Ge-O bond breaking by H2O in the water-solvated GeCl(OH)2-OGeH3 cluster model of GeO2 (3 further explicit waters, in pure water, associative path) was studied in PBE0-D3(BJ)/SMD//B3LYP-D4 (remark: this method missed its lab check; the change with temperature is unreliable), where its log10 of the Eyring rate per bond in s⁻¹ (80 °C, in pure water) equals 7.0 and its log10 of the Eyring rate per bond in s⁻¹ (160 °C, in pure water) equals 6.5. the reaction Si(OH)3-OTi(OH)3 + H3PO4 (aqueous Si–O cleavage, Ti silicate cluster model) (3 further explicit waters, etchant at 1 mol/L, associative path) was studied in LC-ωPBE-D3(BJ)/SMD//B3LYP-D4 (remark: this method missed its lab check; the change with temperature is unreliable; a lower path may exist; the metal has fewer neighbors than in many solids, so may react far more easily than its film; the metal may hold too few waters; forms with a further bridge, which can be much lower, were left out), where its log10 of the Eyring rate per bond in s⁻¹ (80 °C, 1 mol/L of etchant) equals 0.2 and its log10 of the Eyring rate per bond in s⁻¹ (160 °C, 1 mol/L of etchant) equals 0.3. the aqueous cleavage of the Al-N bond of [Al(OH)3-NH2]⁻ (a cluster model of AlN in an alkali) by water (3 further explicit waters, in pure water, hydrolysis) was studied in DLPNO-CCSD(T)/CBS//B3LYP-D4 plus ωB97M-V/SMD solvation (remark: this method missed its lab check; the change with temperature is unreliable; the metal has fewer neighbors than in many solids, so may react far more easily than its film; the metal may hold too few waters; ωB97M-V's barriers on metals are below measured ones), where its log10 of the Eyring rate per bond in s⁻¹ (80 °C, in pure water) equals 12.5 and its log10 of the Eyring rate per bond in s⁻¹ (160 °C, in pure water) equals 12.8. Within ωB97M-V/C-PCM//B3LYP-D4, the aqueous oxidation of the Si-Sn bond of SiH2(OH)-SnH3 (a cluster model of SiGeSn) by H2O2 (3 further explicit waters, etchant at 1 mol/L, multistep oxidation) (remark: this method missed its lab check; the change with temperature is unreliable; a lower path may exist) is found to have a log10 of the Eyring rate per bond in s⁻¹ (80 °C, 1 mol/L of etchant) of -1.1. Within PBE0-D3(BJ)/SMD//B3LYP-D4, Si–O bond scission in SiF3-OSiF3, a molecular model of SiO2, via acidic hydrolysis with H3O⁺ in water (3 further explicit waters, etchant at 1 mol/L, associative path) (remark: this method missed its lab check; the change with temperature is unreliable; probably too high, as the hydronium must stay beside the bond) is found to have a log10 of the Eyring rate per bond in s⁻¹ (80 °C, 1 mol/L of etchant) of 1.4 and a log10 of the Eyring rate per bond in s⁻¹ (160 °C, 1 mol/L of etchant) of 1.5. H2SO4-mediated Si–O bond hydrolysis in Si(OSiH3)(OH)2–OSiH3 (SiO2 cluster model) in water (3 further explicit waters, etchant at 1 mol/L, its parts already together, associative path) was studied in PBE0-D3(BJ)/SMD//B3LYP-D4 (remark: this method missed its lab check; the change with temperature is unreliable), where its log10 of the Eyring rate per bond in s⁻¹ (80 °C, 1 mol/L of preassociated etchant) equals 0.3 and its log10 of the Eyring rate per bond in s⁻¹ (160 °C, 1 mol/L of preassociated etchant) equals 0.8. H2O2-mediated W–O bond scission in the WO3 model cluster WO2(OH)-OWO2OH in water without cleavage of the etchant's O–O bond (3 further explicit waters, etchant at 1 mol/L, a path on which the metal first binds the new group) was studied in r2SCAN-D4/SMD//B3LYP-D4 (remark: this method missed its lab check; the change with temperature is unreliable; a lower path may exist; the metal has fewer neighbors than in many solids, so may react far more easily than its film; the metal may hold too few waters; ωB97M-V's barriers on metals are below measured ones; forms with a further bridge, which can be much lower, were left out), where its log10 of the Eyring rate per bond in s⁻¹ (80 °C, 1 mol/L of etchant) equals 5.3. the aqueous cleavage of the Si-O bond of SiF2-O in the ring SiF2O(SiH2O)4 (a cluster model of SiO2) by H3PO4 (3 further explicit waters, etchant at 1 mol/L, associative path) was studied in LC-ωPBE-D3(BJ)/SMD//B3LYP-D4 (remark: this method missed its lab check; the change with temperature is unreliable), where its log10 of the Eyring rate per bond in s⁻¹ (80 °C, 1 mol/L of etchant) equals 4.0 and its log10 of the Eyring rate per bond in s⁻¹ (160 °C, 1 mol/L of etchant) equals 3.6. Si–Cl bond cleavage by HF2⁻ in aqueous solution in the Si(OSiH3)3-Cl cluster model of SiO2 with residual Cl (3 further explicit waters, etchant at 1 mol/L, associative path) was studied in LC-ωPBE-D3(BJ)/SMD//B3LYP-D4 (remark: this method missed its lab check; the change with temperature is unreliable), where its log10 of the Eyring rate per bond in s⁻¹ (80 °C, 1 mol/L of etchant) equals 3.7. Within r2SCAN-D4/SMD//B3LYP-D4, the Si-Si bond-breaking attack of H2F3⁻(aq) on the Si(SiH3)(OH)2-SiH3 cluster model of silicon (3 further explicit waters, etchant at 1 mol/L, associative path) (remark: this method missed its lab check; the change with temperature is unreliable) is found to have a log10 of the Eyring rate per bond in s⁻¹ (80 °C, 1 mol/L of etchant) of 4.7. Within PBE0-D3(BJ)/SMD//B3LYP-D4, the aqueous cleavage of the Si-N bond of SiH(NH2)2-NHSiH3 (a cluster model of hydrogen-rich nitride or polysilazane) by OH⁻ (3 further explicit waters, etchant at 1 mol/L, associative path) (remark: this method missed its lab check; the change with temperature is unreliable; ωB97M-V's Si-N barriers are far below those from measured etch rates) is found to have a log10 of the Eyring rate per bond in s⁻¹ (80 °C, 1 mol/L of etchant) of 3.0. Ge–H bond rupture by H2O attack on the Ge model cluster GeH(GeH3)2–H in liquid water (4 further explicit waters, in pure water, direct path with no adduct) was studied in LC-ωPBE-D3(BJ)/SMD//B3LYP-D4 (remark: this method missed its lab check; the change with temperature is unreliable; ωB97M-V's barriers for Ge and SiGe are far above those from measured etch rates), where its log10 of the Eyring rate per bond in s⁻¹ (80 °C, in pure water) equals -16.8 and its log10 of the Eyring rate per bond in s⁻¹ (160 °C, in pure water) equals -13.2. the cleavage of the Si–N bond of the silicon nitride cluster model Si(NHSiH3)2F-NHSiH3 by H3PO4 in aqueous solution (3 further explicit waters, etchant at 1 mol/L, associative path) was studied in PBE0-D3(BJ)/SMD//B3LYP-D4 (remark: this method missed its lab check; the change with temperature is unreliable; ωB97M-V's Si-N barriers are far below those from measured etch rates), where its log10 of the Eyring rate per bond in s⁻¹ (80 °C, 1 mol/L of etchant) equals 5.2 and its log10 of the Eyring rate per bond in s⁻¹ (160 °C, 1 mol/L of etchant) equals 4.8. Within r2SCAN-D4/SMD//B3LYP-D4, F⁻-induced Si–C bond rupture in Si(OH)3-CH2SiH3 (a molecular model of SiC or SiCO) in aqueous media (4 further explicit waters, etchant at 1 mol/L, associative path) (remark: this method missed its lab check; the change with temperature is unreliable) is found to have a log10 of the Eyring rate per bond in s⁻¹ (80 °C, 1 mol/L of etchant) of -7.3. the Ge-O bond-breaking step for Ge (cluster model GeH2(GeH3)-OH) reacting with H3PO4 in water (3 further explicit waters, etchant at 1 mol/L, associative path) was studied in r2SCAN-D4/SMD//B3LYP-D4 (remark: this method missed its lab check; the change with temperature is unreliable), where its log10 of the Eyring rate per bond in s⁻¹ (80 °C, 1 mol/L of etchant) equals 4.8 and its log10 of the Eyring rate per bond in s⁻¹ (160 °C, 1 mol/L of etchant) equals 4.6. Within r2SCAN-D4/SMD//B3LYP-D4, the breaking of the Si–N bond by aqueous H3PO4 in a Si(OSiH3)2(OH)-NHSiH3 cluster representing silicon oxynitride (3 further explicit waters, etchant at 1 mol/L, associative path) (remark: this method missed its lab check; the change with temperature is unreliable; ωB97M-V's Si-N barriers are far below those from measured etch rates) is found to have a log10 of the Eyring rate per bond in s⁻¹ (80 °C, 1 mol/L of etchant) of 5.5 and a log10 of the Eyring rate per bond in s⁻¹ (160 °C, 1 mol/L of etchant) of 4.9. the reaction of Si(OH)3-OH with the HF2⁻ ion in water that breaks the Si-O bond (no further explicit waters, etchant at 1 mol/L, associative path) was studied in LC-ωPBE-D3(BJ)/SMD//B3LYP-D4 (remark: this method missed its lab check; the change with temperature is unreliable; with so few waters the separated reactants lie too high, so the etchant seems too reactive), where its log10 of the Eyring rate per bond in s⁻¹ (80 °C, 1 mol/L of etchant) equals 6.2. aqueous-phase Si–C bond cleavage by H2O in a SiF3-CH3 cluster model of low-k organosilicate glass (no further explicit waters, etchant at 1 mol/L, direct path with no adduct) was studied in LC-ωPBE-D3(BJ)/SMD//B3LYP-D4 (remark: this method missed its lab check; the change with temperature is unreliable), where its log10 of the Eyring rate per bond in s⁻¹ (80 °C, in pure water) equals -16.4 and its log10 of the Eyring rate per bond in s⁻¹ (160 °C, in pure water) equals -11.9. Within r2SCAN-D4/SMD//B3LYP-D4, Si–O bond cleavage by aqueous OH⁻ in the low-k organosilicate cluster model Si(CH3)2(OH)-OSi(OH)3 (3 further explicit waters, etchant at 1 mol/L, associative path) (remark: this method missed its lab check; the change with temperature is unreliable) is found to have a log10 of the Eyring rate per bond in s⁻¹ (80 °C, 1 mol/L of etchant) of 0.3. Within PBE0-D3(BJ)/SMD//B3LYP-D4, the aqueous cleavage of the Si-N bond of Si(OH)3-NHSiH3 (a cluster model of silicon nitride) by OH⁻ with N(CH3)4⁺ (3 further explicit waters, etchant at 1 mol/L, its parts already together, associative path) (remark: this method missed its lab check; the change with temperature is unreliable; ωB97M-V's Si-N barriers are far below those from measured etch rates) is found to have a log10 of the Eyring rate per bond in s⁻¹ (80 °C, 1 mol/L of preassociated etchant) of 3.3. Within LC-ωPBE-D3(BJ)/SMD//B3LYP-D4, aqueous Si-N scission with HF2⁻ as the etching species (Si(OH)3-NHCH3 cluster for SiCN) (3 further explicit waters, etchant at 1 mol/L, associative path) (remark: this method missed its lab check; the change with temperature is unreliable; ωB97M-V's Si-N barriers are far below those from measured etch rates) is found to have a log10 of the Eyring rate per bond in s⁻¹ (80 °C, 1 mol/L of etchant) of 7.1. the breaking of the Ge-O bond in a cluster model of SiGe oxide, Ge(OH)3-OSiH3, on reaction with HCl in the aqueous phase (3 further explicit waters, etchant at 1 mol/L, its parts already together, associative path) was studied in ωB97M-V/C-PCM//B3LYP-D4 (remark: this method missed its lab check; the change with temperature is unreliable), where its log10 of the Eyring rate per bond in s⁻¹ (80 °C, 1 mol/L of preassociated etchant) equals 7.3. Within r2SCAN-D4/SMD//B3LYP-D4, the aqueous oxidation of the Si-H bond of Si-H on the dimer of a nine-atom cage cut from Si(100) and capped with H (a cluster model of silicon) by H2O2 (3 further explicit waters, etchant at 1 mol/L, multistep oxidation) (remark: this method missed its lab check; the change with temperature is unreliable) is found to have a log10 of the Eyring rate per bond in s⁻¹ (80 °C, 1 mol/L of etchant) of -2.7. Within PBE0-D3(BJ)/SMD//B3LYP-D4, GeH(GeH3)2-H oxidation at the Ge-H bond (Ge cluster model, oxidant: H2O2, solvent: water) (1 further explicit water, etchant at 1 mol/L, one-step oxidation) (remark: this method missed its lab check; the change with temperature is unreliable; B3LYP-D4 and ωB97M-V disagree, so the saddle may be misplaced; ωB97M-V's barriers for Ge and SiGe are far above those from measured etch rates) is found to have a log10 of the Eyring rate per bond in s⁻¹ (80 °C, 1 mol/L of etchant) of -6.9. the aqueous cleavage of the B-O bond of [B(OH)F2-OSiH3]⁻ (a cluster model of borosilicate glass) by HF (3 further explicit waters, etchant at 1 mol/L, dissociative path) was studied in PBE0-D3(BJ)/SMD//B3LYP-D4 (remark: this method missed its lab check; the change with temperature is unreliable; rough, as its top isn't a saddle), where its log10 of the Eyring rate per bond in s⁻¹ (80 °C, 1 mol/L of etchant) equals 1.1. the Si–O bond-breaking reaction of water with Si(OSiH3)2F-OSiH3 (a cluster mimicking SiO2) promoted by H2PO4⁻(aq) (3 further explicit waters, etchant at 1 mol/L, associative path) was studied in LC-ωPBE-D3(BJ)/SMD//B3LYP-D4 (remark: this method missed its lab check; the change with temperature is unreliable), where its log10 of the Eyring rate per bond in s⁻¹ (80 °C, 1 mol/L of etchant) equals 3.2 and its log10 of the Eyring rate per bond in s⁻¹ (160 °C, 1 mol/L of etchant) equals 3.1. Within r2SCAN-D4/SMD//B3LYP-D4, H3O⁺-assisted cleavage of the Sn–O bond by HF in water for the Sn(OH)3-OSn(OH)3 cluster model of SnO2 (3 further explicit waters, etchant at 1 mol/L, its parts already together, a path on which the metal first binds the new group) (remark: this method missed its lab check; the change with temperature is unreliable; the metal has fewer neighbors than in many solids, so may react far more easily than its film; the metal may hold too few waters; ωB97M-V's barriers on metals are below measured ones; forms with a further bridge, which can be much lower, were left out) is found to have a log10 of the Eyring rate per bond in s⁻¹ (80 °C, 1 mol/L of preassociated etchant) of 6.3. the aqueous reaction Si(NHSiH3)2(NH2)-NHSiH3 + HF + H3O⁺ (Si–N cleavage, silicon nitride cluster model) (3 further explicit waters, etchant at 1 mol/L, its parts already together, associative path) was studied in LC-ωPBE-D3(BJ)/SMD//B3LYP-D4 (remark: this method missed its lab check; the change with temperature is unreliable; probably overstates the barrier, as another protonated group would leave first; ωB97M-V's Si-N barriers are far below those from measured etch rates), where its log10 of the Eyring rate per bond in s⁻¹ (80 °C, 1 mol/L of preassociated etchant) equals 7.8. the aqueous cleavage of the Si-Si bond of Si(OSiH3)2(SiH3)-SiH3 (a cluster model of silicon under its native oxide) by F⁻ (3 further explicit waters, etchant at 1 mol/L, associative path) was studied in LC-ωPBE-D3(BJ)/SMD//B3LYP-D4 (remark: this method missed its lab check; the change with temperature is unreliable; rough, as its top isn't a saddle), where its log10 of the Eyring rate per bond in s⁻¹ (80 °C, 1 mol/L of etchant) equals 0.0. the aqueous cleavage of the Si-O bond of Si(CH2Cl)(OH)2-OSiH3 (a cluster model of a low-k film or a silane's monolayer) by water (3 further explicit waters, in pure water, associative path) was studied in ωB97M-V/C-PCM//B3LYP-D4 (remark: this method missed its lab check; the change with temperature is unreliable), where its log10 of the Eyring rate per bond in s⁻¹ (80 °C, in pure water) equals -3.1 and its log10 of the Eyring rate per bond in s⁻¹ (160 °C, in pure water) equals -2.0. Within r2SCAN-D4/SMD//B3LYP-D4, the aqueous cleavage of the Si-H bond of SiH(SiH3)2-H (a cluster model of silicon) by HF2⁻ (6 further explicit waters, etchant at 1 mol/L, associative path) (remark: this method missed its lab check; the change with temperature is unreliable) is found to have a log10 of the Eyring rate per bond in s⁻¹ (80 °C, 1 mol/L of etchant) of -1.0. Within LC-ωPBE-D3(BJ)/SMD//B3LYP-D4, bond-breaking attack by aqueous H2O2, whose O–O bond stays intact, on the Al–O bond of the Al-silicate model cluster Al(OH)2(H2O)–OSi(OH)3 (3 further explicit waters, etchant at 1 mol/L, a path on which the metal first binds the new group) (remark: this method missed its lab check; the change with temperature is unreliable; the metal has fewer neighbors than in many solids, so may react far more easily than its film; the metal may hold too few waters; ωB97M-V's barriers on metals are below measured ones; forms with a further bridge, which can be much lower, were left out) is found to have a log10 of the Eyring rate per bond in s⁻¹ (80 °C, 1 mol/L of etchant) of 2.8.